Calculated properties

Cu3Au-type PdCu3; MEAM (force field); lowest optical phonon frequency at Γ (imaginary shown as negative): 124.8 cm-1
Cd3HgS3Se (P3m1); Stillinger-Weber (force field); lowest optical phonon frequency at Γ (imaginary shown as negative): 49.59 cm-1
Lu2ZrN3 (P-3m1); HSE; lowest optical phonon frequency at Γ (imaginary shown as negative): 105.1 cm-1
Hf2CuGa (Amm2); PET-OMat-S (machine-learned potential); lowest optical phonon frequency at Γ (imaginary shown as negative): 98.32 cm-1